Computed values

the Sc-Nb-Cr compound ScNbCr4 (No. 216) was studied in DFT (r2SCAN), where its energy of formation equals 0.20 eV per atom.

manganese sulfide (MnS) (No. 38) was studied in DFT (r2SCAN), where its energy of formation equals -0.98 eV per atom. When MnS (green, I, Fm-3m) is measured, the formation enthalpy is -48.8 kcal/mol.

Within r2SCAN+rVV10, platinum bismuth selenide (PtBi2Se) (No. 166) is found to have an energy of formation of -0.25 eV per atom.

Ag2PS5 (No. 8) was studied in r2SCAN+rVV10, where its energy of formation equals -0.10 eV per atom.